tetragonal Ni$_7$Al (I4/mmm) (+1.5% (100) biaxial strain) was studied in PBEsol (remark: without LO-TO splitting), where its highest optical phonon frequency at Γ equals 342 cm^-1. Within PBEsol, trigonal W$_2$Nb$_4$C$_5$Si (P3m1) is found to have a compression modulus of 287 GPa. Within EAM (force field), TaW5 (Cmmm) (at 1.5 GPa) is found to have a volume of 16 Å3/atom. Sc2InAl3N6 (P-3m1) (-0.8% biaxial strain in the (0001) plane) was studied in GAM, where its calculated lowest direct band-gap energy E$_{dir}$ equals 1.826 eV. hexagonal RbCuS (P6$_3$/mmc) was studied in LDA, where its compression modulus equals 53 GPa. Within r2SCAN+SOC, tetragonal ordered Sr$_{0.5}$Ca$_{0.5}$RuSi$_{0.25}$Ge$_{0.75}$ (I4mm) (+1.6% (001) biaxial strain) is found to have a volume of 22 Å3/atom. Within r²SCAN, rhombohedral ordered In$_{0.5}$Al$_{0.5}$As$_{0.75}$Sb$_{0.25}$ (R3m) (uniaxial strain ∥ [1$\bar{1}$00]: +3%) is found to have an E$_{strained}$ − E$_{unstrained}$ of 6.248 meV per atom and a uniaxial stress (+ tensile, − compressive) of 2.456 GPa. Within SevenNet-0 (machine-learned potential), Pb3Sn3Se2Te4 (C2/m) (+3% biaxial strain in the (010) plane) is found to have an E$_{strained}$ − E$_{unstrained}$ of 11.44 meV per atom and a ⟨σ$_∥$⟩ (tension positive) of 1.857 GPa.